DFT results

r2SCAN ΔSCF on r2SCAN+rVV10 geometries run on OH-terminated amorphous SiO₂ (4.1 OH nm⁻²), surface O atom (bonded to Si, and to Si of the adsorbate; accepting an H bond from O; 0.4 Å below the adsorbate-free surface's top heavy atom) beside the adsorbed product of the step O-H* + SiPh(OMe)3 → O-SiPh(OMe)2* + MeOH, coverage 0.69 × 10¹⁴ cm⁻² (remark: its lab check passed, but had no case like this; one small patch, and a learned potential made the glass; the surface is metastable, as it has a lower form; the product may have lower forms) finished: oxygen 1s ionisation energy referred to the adsorbate-free surface's vacuum level after calibration against a single measured line = 538.29 eV, XPS chemical shift of O 1s from the substrate component = 0.08 eV, initial-state O 1s chemical shift referenced to the substrate signal = 0.21 eV, final-state relaxation term in BE(O 1s) − BE(substrate O 1s) = -0.13 eV